SnSi4 [I-4m2] | r2SCAN (remark: without LO-TO splitting) | maximum zone-center phonon frequency (no LO-TO splitting): 478 cm^-1
InGa₃P₃Sb [P3m1], (112̄0)-plane biaxial strain: +1.6% | PBEsol (remark: without LO-TO splitting) | maximum zone-center phonon frequency (no LO-TO splitting): 348 cm^-1
Ga3Al2N5 [I-4m2] | r2SCAN (remark: without LO-TO splitting) | maximum zone-center phonon frequency (no LO-TO splitting): 801 cm^-1
In2AlBAs4 [Amm2] | PBEsol (remark: without LO-TO splitting) | maximum zone-center phonon frequency (no LO-TO splitting): 528 cm^-1
SrGeSSe [P4/mmm] | LDA (remark: without LO-TO splitting) | maximum zone-center phonon frequency (no LO-TO splitting): 284 cm^-1
Cd2SnPbGe2P2As2 [P1] | PBEsol (remark: without LO-TO splitting) | maximum zone-center phonon frequency (no LO-TO splitting): 317 cm^-1
InSbO3 [R3m], at 3 GPa | PBEsol (remark: without LO-TO splitting) | maximum zone-center phonon frequency (no LO-TO splitting): 686 cm^-1
Ba2ScTaO6 [I4/mmm], on the lattice of Ba2YTaO6 | PET-MAD-S 1.6 (machine-learned potential) (remark: without LO-TO splitting) | maximum zone-center phonon frequency (no LO-TO splitting): 721 cm^-1
ZnHgS2 [Pmn21], -0.75% biaxial strain in the (001) plane | HSE06 (remark: without LO-TO splitting) | maximum zone-center phonon frequency (no LO-TO splitting): 331 cm^-1
Pb₂MgSSe₂ [Imm2] | PBEsol (remark: without LO-TO splitting) | maximum zone-center phonon frequency (no LO-TO splitting): 218 cm^-1
CdHg2ZnS4 [Cm], -1.5% uniaxial strain along [100] | PET-OMat-S (machine-learned potential) (remark: without LO-TO splitting) | maximum zone-center phonon frequency (no LO-TO splitting): 298 cm^-1
In₅NSb₄ [I4̄] | optPBE-vdW (remark: without LO-TO splitting) | maximum zone-center phonon frequency (no LO-TO splitting): 419 cm^-1
HgCd₂STe₂ [Cm] | r2SCAN (remark: without LO-TO splitting) | maximum zone-center phonon frequency (no LO-TO splitting): 255 cm^-1
NiAuSn [I4/mmm] | r2SCAN (remark: without LO-TO splitting) | maximum zone-center phonon frequency (no LO-TO splitting): 199 cm^-1
MgPt2In [I4/mmm] | PBEsol (remark: without LO-TO splitting) | maximum zone-center phonon frequency (no LO-TO splitting): 289 cm^-1
AgMgRhH₆ [F4̄3m] | AM05 (remark: without LO-TO splitting) | maximum zone-center phonon frequency (no LO-TO splitting): 1957 cm^-1